First-principles data

substitution of Si by S at the coincidence interface formed by the Si-terminated (111) surface of CoSi2 and the (0001) surface of Ti (interfacial solute density of one atom per 0.86 nm², 7:12 surface cells in coincidence at 10.9°, titanium layer strained by -2.2% and -2.2%) was studied in r2SCAN (remark: this method missed its lab check; an idealized interface, with no sites tried inside the Ti; the partner has distorted; the fracture surfaces are metastable; the host has moments that may be an artifact; the interface was relaxed in a higher electronic state; the conductor would break within itself first), where its Rice-Wang change in the work of separation per solute atom (negative if embrittling) (solute on the Ti fracture surface) equals -1.22 eV and its change in the work of separation per area (solute on the Ti fracture surface) equals -0.23 J/m².

Within r2SCAN, S replacing Si at the (111) twin boundary in NiSi with the MnP structure (one impurity atom per 1.14 nm²) (remark: not checked against measurements; the cut leaves faces that lie above the crystal's plain ones) is found to have a Rice-Wang change in the work of separation per solute atom (negative if embrittling) (solute left where the cleavage finds it) of -1.38 eV, a change in the work of separation per area (solute left where the cleavage finds it) of -0.19 J/m² and a free-surface segregation energy from a substitutional site in bulk NiSi (negative if bound) (solute left where the cleavage finds it) of -1.94 eV.

Within PBEsol, interfacial W at coincident Ru(0001)/low-quartz SiO2(0001) (O-terminated) (1 solute per 0.82 nm², 13:4 surface unit cell match, twist angle 13.9°, SiO2 strain -0.9% and -0.9%) (remark: the same calculation in r2SCAN missed its lab check; an idealized interface, with no sites tried inside the SiO2; the fracture surfaces are metastable; the bare oxygen-rich face may have a lower form) is found to have a Rice-Wang change in the work of separation per solute atom (negative if embrittling) (solute on the Ru fracture surface) of 0.92 eV.

Within PBEsol, an interstitial C atom at the Σ5 (310)[001] symmetric tilt boundary of fluorite-structured CoSi2 (one impurity atom per 0.89 nm²) (remark: not checked against measurements; the fracture surfaces are metastable) is found to have a Rice-Wang change in the work of separation per solute atom (negative if embrittling) (solute left where the cleavage finds it) of -0.64 eV.

Within r2SCAN, Mn at the Cu(111)/TiN(111) coincidence interface with Ti-terminated TiN (1 solute per 0.66 nm², 4:3 surface unit cell match, twist angle 30°, TiN strain -2.4% and -2.4%) (remark: this method missed its lab check; an idealized interface, with no sites tried inside the TiN; the conductor would break within itself first) is found to have a Rice-Wang change in the work of separation per solute atom (negative if embrittling) (solute on the Cu fracture surface) of -0.13 eV and a change in the work of separation per area (solute on the Cu fracture surface) of -0.03 J/m².

the interfacial carbon interstitial in coincidence-matched tetragonal MoSi2(110)/3C-SiC(111) with the SiC slab terminated by Si (1 solute per 0.71 nm², 4:9 surface unit cell match, twist angle 0.1°, SiC strain -2% and -2.3%) was studied in PBEsol (remark: the same calculation in r2SCAN missed its lab check; an idealized interface, with no sites tried inside the SiC; includes a transfer of charge that parted faces wouldn't have), where its Rice-Wang change in the work of separation per solute atom (negative if embrittling) (solute on the SiC fracture surface) equals -0.17 eV.

Within r2SCAN, sulfur substituting for aluminum at the (211) twin boundary in θ-CuAl2 (one impurity atom per 0.74 nm²) (remark: not checked against measurements) is found to have a Rice-Wang change in the work of separation per solute atom (negative if embrittling) (solute left where the cleavage finds it) of -1.11 eV, a change in the work of separation per area (solute left where the cleavage finds it) of -0.24 J/m² and a free-surface segregation energy from a substitutional site in bulk CuAl2 (negative if bound) (solute left where the cleavage finds it) of -1.48 eV.

N at the coincidence interface of Ir(111) with N-terminated wurtzite AlN(000-1) (1 solute per 0.77 nm², 4:3 surface unit cell match, twist angle 30°, AlN strain 1% and 1%) was studied in r2SCAN (remark: this method missed its lab check; an idealized interface, with no sites tried inside the AlN), where its Rice-Wang change in the work of separation per solute atom (negative if embrittling) (solute on the Ir fracture surface) equals -2.73 eV and its change in the work of separation per area (solute on the Ir fracture surface) equals -0.57 J/m².

Within PBEsol, interstitial H at the coincidence interface of B20 CoSi(001) with Ru(0001) (one solute atom per 0.96 nm², matched at 5:15 surface cells, rotated by 11.6°, Ru strained by 2.5% and -1.4%) (remark: the same calculation in r2SCAN missed its lab check; an idealized interface, with no sites tried inside the Ru; the interface was relaxed in a higher electronic state; the conductor would break within itself first) is found to have a Rice-Wang change in the work of separation per solute atom (negative if embrittling) (solute on the CoSi fracture surface) of -0.27 eV.

interstitial C at the coincidence interface of Si-terminated CoSi2(111) with N-terminated wurtzite AlN(000-1) (1 solute per 1.10 nm², 9:13 surface unit cell match, twist angle 13.9°, AlN strain 0.7% and 0.7%) was studied in r2SCAN (remark: this method missed its lab check; an idealized interface, with no sites tried inside the AlN; the conductor would break within itself first; includes a transfer of charge that parted faces wouldn't have), where its Rice-Wang change in the work of separation per solute atom (negative if embrittling) (solute on the AlN fracture surface) equals -1.86 eV and its change in the work of separation per area (solute on the AlN fracture surface) equals -0.27 J/m².

an interstitial F atom at the Σ5 (210)[001] symmetric tilt boundary of fluorite-structured NiSi2 (one impurity atom per 1.30 nm²) was studied in RPBE (remark: not checked against measurements; the cut leaves faces that lie above the crystal's plain ones), where its Rice-Wang change in the work of separation per solute atom (negative if embrittling) (solute left where the cleavage finds it) equals -1.61 eV.

Al solute at the Σ7(21-30)[0001] STGB in hcp Ru (one impurity atom per 0.61 nm²) was studied in PBEsol (remark: only its sign in r2SCAN was checked against measurements; the host has moments that may be an artifact), where its Rice-Wang change in the work of separation per solute atom (negative if embrittling) (solute left where the cleavage finds it) equals -0.34 eV.

Within RPBE, Si substituting for Ni at the NiAl(110)/Ta-terminated WC-type TaN(0001) coincidence interface (1 solute per 1.51 nm², 13:20 surface unit cell match, twist angle 16.1°, TaN strain 1.5% and -0.6%) (remark: the same calculation in r2SCAN missed its lab check; an idealized interface, with no sites tried inside the TaN; the conductor would break within itself first) is found to have a Rice-Wang change in the work of separation per solute atom (negative if embrittling) (solute on the NiAl fracture surface) of 0.10 eV.

Al-site P at the coincidence interface of RhAl(110) on O-terminated α-quartz SiO2(0001) (1 solute per 1.25 nm², 10:6 surface unit cell match, twist angle 0°, SiO2 strain 0.9% and -1.1%) was studied in PBEsol (remark: the same calculation in r2SCAN missed its lab check; an idealized interface, with no sites tried inside the SiO2; the partner has distorted; the conductor would break within itself first; the fracture surfaces are metastable; the bare oxygen-rich face may have a lower form), where its Rice-Wang change in the work of separation per solute atom (negative if embrittling) (solute on the RhAl fracture surface) equals -1.65 eV.

fcc Cu Σ9 (114)[1-10] symmetrical tilt grain boundary with N impurity (one impurity atom per 1.08 nm²) was studied in RPBE (remark: only its sign in r2SCAN was checked against measurements; the fracture surfaces are metastable), where its Rice-Wang change in the work of separation per solute atom (negative if embrittling) (solute at its most stable site on either fracture surface) equals -0.97 eV.

Within r2SCAN, Cl replacing Si at the coincidence heterointerface of the tetragonal polymorph of MoSi2, (110) face, and the Ti-terminated (111) face of TiN (1 solute per 0.71 nm², 4:9 surface unit cell match, twist angle 0.1°, TiN strain 0.9% and 0.6%) (remark: this method missed its lab check; an idealized interface, with no sites tried inside the TiN; the conductor would break within itself first) is found to have a Rice-Wang change in the work of separation per solute atom (negative if embrittling) (solute on the MoSi2 fracture surface) of -3.38 eV and a change in the work of separation per area (solute on the MoSi2 fracture surface) of -0.76 J/m².

Within RPBE, Si substituting for Sc at the Al3Sc(111)/Ta-terminated WC-type TaN(0001) coincidence interface (1 solute per 0.87 nm², 1:4 surface unit cell match, twist angle 0°, TaN strain -1.6% and -1.6%) (remark: the same calculation in r2SCAN missed its lab check; an idealized interface, with no sites tried inside the TaN; the conductor would break within itself first) is found to have a Rice-Wang change in the work of separation per solute atom (negative if embrittling) (solute on the TaN fracture surface) of -0.28 eV.

Within PBEsol, oxygen segregated at the Cu(111)∥C-terminated 3C-SiC(-1-1-1) coincidence interface (1 solute per 0.72 nm², 13:9 surface unit cell match, twist angle 13.9°, SiC strain -1.4% and -1.4%) (remark: the same calculation in r2SCAN missed its lab check; an idealized interface, with no sites tried inside the SiC) is found to have a Rice-Wang change in the work of separation per solute atom (negative if embrittling) (solute on the Cu fracture surface) of -0.87 eV.

Within r2SCAN, W at the Σ13 symmetric tilt grain boundary of bcc Mo with boundary plane (431) and tilt axis [-111] (one impurity atom per 1.01 nm²) (remark: only its sign was checked against measurements) is found to have a Rice-Wang change in the work of separation per solute atom (negative if embrittling) (solute at its most stable site on either fracture surface) of -0.01 eV and a change in the work of separation per area (solute at its most stable site on either fracture surface) of 0.00 J/m².

Al at the coincidence interface of Ir(111) with Ti-terminated TiN(111) (one solute atom per 1.02 nm², matched at 16:13 surface cells, rotated by 13.9°, TiN strained by 0.8% and 0.8%) was studied in r2SCAN (remark: this method missed its lab check; an idealized interface, with no sites tried inside the TiN; the conductor would break within itself first), where its Rice-Wang change in the work of separation per solute atom (negative if embrittling) (solute on the Ir fracture surface) equals -0.50 eV and its change in the work of separation per area (solute on the Ir fracture surface) equals -0.08 J/m².

Within RPBE, Pd at the coincidence-site-lattice (CSL) interface of Cu(111) and trigonal Ta2N(0001) with Ta termination (1 solute per 0.72 nm², 13:9 surface unit cell match, twist angle 13.9°, Ta2N strain -1.2% and -1.2%) (remark: the same calculation in r2SCAN missed its lab check; an idealized interface, with no sites tried inside the Ta2N; the conductor would break within itself first) is found to have a Rice-Wang change in the work of separation per solute atom (negative if embrittling) (solute on the Ta2N fracture surface) of -0.53 eV.

Mn at the Rh(111)/TiN(111) coincidence interface with Ti-terminated TiN (1 solute per 1.00 nm², 16:13 surface unit cell match, twist angle 13.9°, TiN strain -0.4% and -0.4%) was studied in RPBE (remark: the same calculation in r2SCAN missed its lab check; an idealized interface, with no sites tried inside the TiN; the conductor would break within itself first), where its Rice-Wang change in the work of separation per solute atom (negative if embrittling) (solute on the Rh fracture surface) equals -0.07 eV.

interstitial C at the coincidence interface of NiAl(110) with two sheets of graphene (1 solute per 1.04 nm², 9:20 surface-cell coincidence, twist 30°, graphene strain 0.8% and -1.2%) was studied in rev-vdW-DF2 (remark: the same calculation in r2SCAN missed its lab check; an idealized interface, with no sites tried inside the graphene), where its Rice-Wang change in the work of separation per solute atom (negative if embrittling) (solute on the NiAl fracture surface) equals 0.04 eV.

Within PBEsol, C at the Σ7 (321)[-111] symmetric tilt grain boundary in fcc Ir (one solute atom per 0.83 nm²) (remark: only its sign in r2SCAN was checked against measurements) is found to have a Rice-Wang change in the work of separation per solute atom (negative if embrittling) (solute at its most stable site on either fracture surface) of -1.13 eV.